Formula	Space group	System	Theory	Remark	Change in relaxed ideal work of fracture per Y atom (energy at the new surface minus that in the bulk, negative if embrittling) [eV]	Relaxed (W_sep − W_sep,pure)/W_sep,pure [%]	Relaxed work of separation W_sep (both surfaces combined) [J m-2]
hexagonal aluminum nitride	P63mc, No. 186	(10-10) cleavage through a layer of substitutional Y on Al sites, wurtzite, 1.62 Y atoms/nm² (1 per 4 primitive surface cells), charge-neutral supercell, cleaved across an interlayer spacing of 1.79 Å, both faces terminated by Al and N	r2SCAN+rVV10 on r2SCAN geometries	not checked against measurements; may depend on the slab's thickness	-2.24	-11.1	4.66